Simulation summary

Task: estimate the r2SCAN meta-GGA result for Ru5Si3 [Pbam, no. 55] (evaluated at temperature T = 600 K) (remark: metallic, and in good metals electrons carry most of the heat; by r2SCAN, their part is 9.7 W/(m K) at 300 K; the lattice part leaves out scattering by electrons, so may be too high).
Answer: lattice thermal conductivity (a) 1.8 W/(m K), lattice thermal conductivity (b) 2.0 W/(m K) and lattice thermal conductivity (c) 2.4 W/(m K)